According to DFT-r2SCAN, ThFe₂SiC [No. 63] has a K0 of 144 GPa.

At the r2SCANh level, Ag15Al8B8Se32Br [P2] shows a net magnetization of 0.00 Bohr magnetons per atom.

At the r2SCAN+rVV10 level, VGaAl₂ [No. 139] shows an enthalpy of formation of -0.32 eV per atom.

According to DFT-HSE06, Li6Cu4Be5TiSn4S20 [I-4] has a net magnetization of 0.00 Bohr magnetons per atom.

At the r2SCAN+rVV10 level, the (100) face of Pr₂NiSb₂ [No. 122] (no spin) shows an E_vac − EF of 3.65 eV.

According to r2SCAN+U+rVV10, CsMoTcO₇ [No. 31] has a K0 of 37 GPa.

According to DFT-r2SCAN, the (11-2) surface of YNiO3 [Pnma] has a surface energy σ of 1.46 J/m2.

According to DFT-r2SCAN, the (101̄2) face of Ta₁₀Ge₆Si [No. 162] has a surface energy σ of 2.05 J/m2.

According to DFT-r2SCAN, Sr₃LaAl₈ [No. 63] has a mean atomic volume of 24.8 Å³ per atom.

At the DFT-r2SCAN level, TlCa₃InTe₄ [No. 164] shows a mass density of 5.25 g/cm3, an energy relative to competing phases of 24 meV atom⁻¹ and an atomization energy per atom of 3.58 eV per atom.

According to r2SCAN+rVV10, Ra₅PS₃ [No. 10] has a mean atomic volume of 41.7 Å³ per atom.

According to DFT-r2SCAN, CsTi₂₄O₆N₂₁ [No. 8] has a mean atomic volume of 10.8 Å³ per atom.

According to DFT-HSE06, LiTl₂In₃F₁₂ [No. 14] has a theoretical VBM–CBM gap of 5.09 eV.

According to r2SCAN+rVV10, ordered CsGe₀.₅Si₀.₅ [No. 15] has a mass density of 3.92 g/cm3, an energy relative to competing phases of 16 meV atom⁻¹ and an atomization energy per atom of 2.86 eV per atom.

According to DD-RSH-CAM with spin-orbit coupling, CuBe₂AlS₄ [No. 31] has a theoretical energy by which the lowest direct gap exceeds the band gap with the DD-RSH-CAM functional of 0.25 eV.

According to DFT-r2SCAN, Nb₄O₉(O₂) [No. 5] has an enthalpy of formation of -2.58 eV per atom.

At the DFT-r2SCAN level, Sr₂Pd₁₂P₇ [No. 147] shows a net magnetization of 0.00 Bohr magnetons per atom.

According to r2SCAN+rVV10, the (0001) face of NiB₃₆N₃₆ [No. 156] (no spin) has a surface energy σ of 0.21 J/m2.

At the DFT-r2SCAN level, the (10-11) surface of Ca4NiO6 [R-3c] (no spin) shows a surface energy σ of 1.68 J/m2.

At the DFT-r2SCAN level, the (101) surface of Pt4Ge [I4/m] shows a surface energy σ of 1.05 J/m2.

At the the study of a defect (r2SCAN, against HSE06's band edges) level, a Pd substitutional on Ag (PdAg) in AgPS [No. 62] shows a defect formation energy E_f (EF at midgap, most favorable chemical potentials) of 1.52 eV.

According to DFT-r2SCAN, PbTcO₃ [No. 15] has a K0 of 140 GPa.

At the r2SCAN+rVV10 level, In₃SbSe₃ [No. 156] shows a net magnetization of 0.00 Bohr magnetons per atom.

At the r2SCAN+rVV10 level, CsTi₃InBi₄ [No. 191] (remark: the magnetic order is undecided) shows a net magnetization of 0.22 Bohr magnetons per atom.

At the DFT-r2SCAN level, TiNbC2 [R-3m] shows a K0 of 287 GPa.

At the DFT-r2SCAN level, TlHf₄Zr₂N₇ [No. 166] shows a net magnetization of 0.00 Bohr magnetons per atom.

At the DFT-r2SCAN level, Nd₆Ge₂RuS₁₄ [No. 143] (remark: 4f moments left out) shows a net magnetization of 0.00 Bohr magnetons per atom.

At the DFT-r2SCAN level, Ni4Ga3Al [Im-3m] shows a shear modulus of 58 GPa and a Young's modulus of elasticity of 156 GPa.

At the DFT-r2SCAN level, ThPa3NbV4Si3O28 [P1] shows a net magnetization of 0.00 Bohr magnetons per atom.

At the DFT-r2SCAN level, MgIn₄SnTe₄I₃Br [No. 156] shows a mass density of 4.96 g/cm3, an energy relative to competing phases of 23 meV atom⁻¹ and an atomization energy per atom of 2.74 eV per atom.

At the DFT-r2SCAN level, the (201) face of BaCuSi [No. 198] (remark: on (201), nearest to Ba and Si) shows a r2SCAN E_act for NH₃_ads dissociation of 0.74 eV, an ETS for NH₃ dissociation in r2SCAN of 0 eV and a dissociative chemisorption energy of NH₃ with fragments on neighbouring sites at the r²SCAN level of -1.14 eV.

At the DFT-r2SCAN level, the (100) face of γ-brass Co₂Zn₁₁ shows a surface energy σ of 1.35 J/m2.